Simulation summary

SnGe [Cm], neutral H interstitial, 36-atom cell, Ge-rich by HSE06 (remark: doubtful: it includes the strain energy of another functional's geometry) -> formation energy 1.40 eV
Al2MnGe [Cmcm, #63], (001) face, 3.9 Å thick film by HSE06 (remark: doubtful: it includes the strain energy of another functional's geometry) -> surface energy σ 1.49 J/m²